{"compound": "monoclinic HfO2", "space_group": "P21/c", "system": "Al on Hf's site next to Si on Hf's site, charge 0, spin 1/2, about C1 symmetry, nucleus: Hf with 7 O at 2.03 to 2.32 Å, 2.14 Å from the atom with the most spin", "method": "DD-PBE0 on HSE06 geometries", "remark": "a lower, rearranged state exists; the isotropic part lacks core polarization", "A_iso(¹⁷⁷Hf) [MHz]": -13.3, "dipolar ¹⁷⁷Hf hyperfine coupling constant T (A∥ = a_iso + 2T) [MHz]": -0.34}
{"compound": "aqueous conversion of [Ge(C4H3O5)(OH)3]²⁻ (trigonal bipyramidal, singlet, ligand bound by 1 alcohol O and 1 carboxyl O) to [Ge(C4H3O5)(OH)3(H2O)]²⁻ (octahedral, singlet, ligand bound by 1 alcohol O and 1 carboxyl O)", "system": "balanced by liquid water; ligand, in any protonation state: L-malate", "method": "LC-ωPBE-D3(BJ)/SMD//B3LYP-D4 with no outer waters", "remark": "not checked against measurements", "standard Gibbs free energy change at 25 °C [kJ/mol]": 28.5}
{"compound": "silanol-terminated SiO2(101) in the α-cristobalite structure, αOH = 4.9 OH/nm² (single silanols only)", "system": "reaction O-Hf(NEt2)3* + H → O-Hf(NEt2)2* + HNEt2 (ligand's removal by a hydrogen atom; following O-H* + Hf(NEt2)4 → O-Hf(NEt2)3* + HNEt2; the grafted Hf is bonded to one O and one OH of the surface), 1.63 nm² cell", "method": "RPBE//r²SCAN+rVV10", "remark": "not checked against measurements", "net reaction energy including product desorption, from separated reactants to separated products [eV]": -1.33, "reaction energy ΔE, separated reactants → adsorbed products (before desorption) [eV]": -0.74, "E_des (product) [eV]": -0.59}
{"compound": "CH3CHI adsorbed on Rh(111) precovered with 1.3 hfac per nm²", "system": "1.57 nm² cell, hfac: hexafluoroacetylacetonate", "method": "rev-vdW-DF2", "nearest-neighbour C_ads–Rh_surf distance [angstrom]": 2.02, "nearest-neighbour I_ads–Rh_surf distance [angstrom]": 2.67, "maximum C–H bond distance in the adsorbate [angstrom]": 1.11, "length of the C–C bond in the adsorbed state [angstrom]": 1.51, "C-I bond length of the adsorbed species [angstrom]": 2.29}
{"compound": "hydroxylated α-Al2O3(0001) surface with 15.3 bridging OH groups per nm²", "system": "band of the O-H stretch of weakly hydrogen-bonded OH bonded to two Al (one mode per cell) at the reacting site after the step O-SiMe3* + TiCl4 → O-TiCl3* + SiMe3Cl (earlier: SiMe3(NMe2) binds at O-H and loses NMe2 as HNMe2), 1.4 nm² cell", "method": "DFT-PBEsol", "remark": "not checked against measurements; the product may have lower forms; rough, from few k-points", "infrared band strength per cell, summed over the two in-plane axes [km/mol]": 370}
{"compound": "indium gallium oxide (amorphous, 2 In per 1 Ga)", "system": "O atom (neighbours Ga at 1.99 Å (which has 5 O), In at 2.15 Å (5 O), In at 2.19 Å (4 O), In at 2.19 Å (3 O); 2.84 Å from the defect) at an O vacancy holding one H (charge -1; as H on metal; the missing O was bonded to 4 In; nearest metals In at 2.0 Å, In at 2.2 Å, In at 2.4 Å, In at 2.6 Å and Ga at 3.4 Å)", "method": "HSE06 on r²SCAN geometries", "remark": "such values missed their lab check; a learned potential made the glass; it may ionize in a larger cell; metals trap two of the electrons, and in HSE06 such forms are almost never as stable as charge +1; includes a lasting rearrangement of the glass", "¹⁷O quadrupolar coupling constant C_Q [MHz]": -2.62, "EFG tensor asymmetry": 0.83}
{"compound": "TiSi2", "space_group": "Cmcm", "system": "S trapped at a vacancy of Si, the lowest of the inequivalent Si sites, S next to 8 Si and 4 Ti, including the vacancy's formation, S taken from S2 gas, removed Si referred to the pure element", "method": "DFT-r2SCAN", "remark": "not checked against measurements", "energy of solution ΔE_sol (ZPE not included) [eV]": 0.28, "ZPE-corrected solution energy [eV]": 0.30}
{"compound": "gas-phase reaction Hf(CH3O)(MeCp)2(CH3) + Si(O)(OSiH3)2 → Hf(OSi(OSiH3)2(cyclo[C(CH3)CHCHCHCH]))(CH3O)(MeCp)(CH3)", "system": "second reactant: a molecular model of a silanone, which is an Si=O; surface modeled: silica", "method": "PBE0-D3(BJ)//ωB97X-D3(BJ)", "remark": "not checked against measurements", "Δ‡H at 298 K (singlet PES, referenced to separated reactants) [kJ/mol]": 12.2}
{"compound": "GaN, layered hexagonal, buckling suppressed by constraint, In dopant on 16.7% of cation sites", "system": "clamped to the wurtzite phase's (0001) plane at -2% biaxial strain, one quasi-random Ga40In8N48 cell", "method": "DFT (LDA)", "remark": "the same calculation in HSE06 missed its lab check", "theoretical band gap (counting any defect levels) [eV]": 1.62}
{"compound": "monoclinic ZrO2", "space_group": "P21/c", "system": "Pt on Zr's site, net spin 1 μB at charge -1 and 0 μB at charge -2, in a metastable form at charge -1", "method": "DD-r²SCAN", "remark": "one charge is never the lowest (negative U); such values missed their lab check", "PL band width W(0 K) for electron capture by the -1 state [eV]": 0.50}
{"compound": "wurtzite ZnO", "space_group": "P63mc", "system": "Cu on Zn's site next to Na on Zn's site, charge 0, spin 1, about Cs symmetry, nucleus: Na with 4 O at 2.17 to 2.25 Å, part of the defect, 3.17 Å from the atom with the most spin", "method": "DD-PBE0 on HSE06 geometries", "remark": "the isotropic part lacks core polarization", "²³Na Fermi contact term [MHz]": -0.75, "anisotropic ²³Na hyperfine constant b (A∥ = a + 2b) [MHz]": 0.72}
{"compound": "formation of Ni* and cyclo[C(CHCH3)CHCHCHCH]* from Ni(cyclo[C(CHCH3)CHCHCHCH])* on the NiAl(100) surface terminated by Al atoms", "method": "rev-vdW-DF2", "remark": "the saddle is mainly another motion than the bond's breaking", "Ni-C bond length in the transition state (breaking bond) [angstrom]": 2.25, "absolute value of the transition-state imaginary frequency, frozen slab [cm⁻¹]": 84, "total net Bader charge of the adsorbed species in the TS geometry [e]": -2.94, "ΔE_ZPE‡ for the forward reaction [eV]": -0.01}
{"compound": "O-site Cl in amorphous Ga-Zn mixed oxide ([Ga]:[Zn] = 2:1)", "system": "at an O site originally bonded to Ga at 1.82 Å, Ga at 1.84 Å, Zn at 1.95 Å", "method": "DFT-HSE06", "remark": "a learned potential made the glass; not checked against measurements; one site in one model; one of its charges may have a lower form; includes a lasting rearrangement of the glass", "transition level ε(+1/-1) measured down from the CBM [eV]": -0.54}
{"compound": "carborundum", "space_group": "F-43m", "system": "in uniaxial strain normal to (100), lateral lattice held", "method": "RPBE", "remark": "past the first instability in r2SCAN", "true stress in tension at 33% strain [GPa]": 83.3, "true stress in tension at 36% strain [GPa]": 83.2, "true stress in tension at 39% strain [GPa]": 81.0}
{"compound": "layer of adsorbed OH on Al-terminated D0₂₃-ZrAl3(110)", "system": "1.47 nm² cell", "method": "optB88-vdW//rev-vdW-DF2", "remark": "not checked against measurements", "ΔEf per adsorbate at 0.7 nm^-2 vs. H2O(g) and H2(g), mean [eV]": -1.75, "ΔEf per adsorbate at 2.0 nm^-2 vs. H2O(g) and H2(g), mean [eV]": -1.74}
{"compound": "InGaZnO4 quenched into the amorphous state at 3 K ps⁻¹", "system": "O atom (bonded to 2 In and 2 Ga; 3.24 Å from the defect) at an O vacancy (charge 0; the missing O was bonded to 1 In, 1 Ga and 1 Zn; nearest metals Ga at 1.6 Å, Zn at 1.6 Å, In at 1.9 Å, Ga at 3.5 Å and Ga at 3.6 Å)", "method": "LAK on r²SCAN geometries", "remark": "such values missed their lab check; a learned potential made the glass", "¹⁷O quadrupolar coupling constant C_Q [MHz]": -1.96}
{"compound": "reaction CCCCC* → CCC* + C2* on Al/Cu-terminated θ-CuAl2(101)", "method": "optB88-vdW//rev-vdW-DF2", "remark": "the same calculation in rev-vdW-DF2 missed its lab check; the surface itself rearranges", "activation energy (Ea) relative to the adsorbed reactant state [eV]": 1.57}
{"compound": "ZrN", "space_group": "Fm-3m", "system": "in shear on (111) along [-1-12], other stresses relaxed", "method": "DFT-PBEsol", "remark": "not checked against measurements; in r2SCAN an instability sets in before the peak", "γ_eng at τ_peak [%]": 24.5}
{"compound": "(0001) surface of β-Si3N4 with 6.0 NH2 nm⁻² and 6.0 NH nm⁻²", "system": "etch step (*N)2(*NH)SiF + HF(g) + HF(g) → (*N)(*NH)SiF2 + *NH + HF(g) (HF breaking the Si-N back bond (to *N), with a second HF as the proton's relay), 1.50 nm² cell", "method": "rev-vdW-DF2//r²SCAN+rVV10", "remark": "not checked against measurements; a proton is already shared or passed in the adsorbed state", "total binding energy of the two co-adsorbed molecules before reaction (negative if bound) [eV]": -1.62}
{"compound": "the aqueous oxidation of the Si-H bond of SiH(GeH3)2-H (a cluster model of SiGe) by H2O2 with HCl", "system": "3 further explicit waters, etchant at 1 mol/L, its parts already together, one-step oxidation", "method": "ωB97M-V/SMD//B3LYP-D4", "remark": "this method missed its lab check; probably too high, as this functional overestimates saddles with a long O-O bond", "gas-phase electronic term ΔE‡_gas of the Gibbs energy of activation at 25 °C [kJ/mol]": 69.1, "continuum solvation contribution to the Gibbs energy of activation at 25 °C [kJ/mol]": 29.8, "ΔZPVE term in ΔG‡ (25 °C) [kJ/mol]": -7.1, "thermal enthalpy contribution to the Gibbs free energy of activation at 25 °C [kJ/mol]": 3.0, "entropic contribution (−TΔS‡) to the Gibbs free energy of activation at 25 °C [kJ/mol]": 47.0}
{"compound": "reaction Cr(C6H6)(CO)2(g) + e⁻ → Cr(CO)2(g) + C6H6⁺(g) + 2e⁻", "method": "ωB97M-V//ωB97X-D3(BJ)", "remark": "not checked against measurements; a ground state's spin is unsure; spin-contaminated", "thermochemical threshold at 0 K [eV]": 11.16}
{"compound": "(110) MgF2", "system": "ligand transfer F* + Al(CH3)3 → CH3* + AlF(CH3)2, which hands CH3 to a top Mg atom (originally bonded to 5 F; already with 1 CH3 in place of as many F), 1.58 nm² cell", "method": "ωB97M-V//r²SCAN+rVV10", "remark": "not checked against measurements; a state may be metastable", "net reaction energy including product desorption, relative to the separated reactants, for the lowest-energy surface form found [eV]": 1.42}
{"compound": "RuCp2 adsorbed on Ge(100)-(2×1), with one SH and one H on each dimer, and every SH on the same side of the row", "system": "coverage 0.78 per nm², intact", "method": "RPBE-D3//r²SCAN+rVV10", "remark": "not checked against measurements", "ΔE_ads (negative means binding) [eV]": -0.66}
{"compound": "amorphous In-Ga oxide (In:Ga = 1:5)", "system": "H atom (of a hydroxyl; nearest O at 0.980 and 1.73 Å; its O has Ga at 2.10 Å (which has 6 O), In at 2.13 Å (6 O), In at 2.33 Å (5 O)) at interstitial H (charge +1; as a hydroxyl; nearest metals Ga at 2.3 Å, In at 2.4 Å, Ga at 2.5 Å, In at 2.7 Å and Ga at 2.8 Å)", "method": "HSE06 on r²SCAN geometries", "remark": "such values missed their lab check, which had only other elements; a learned potential made the glass", "quadrupolar coupling C_Q(²H) [MHz]": 0.238, "EFG tensor asymmetry": 0.12}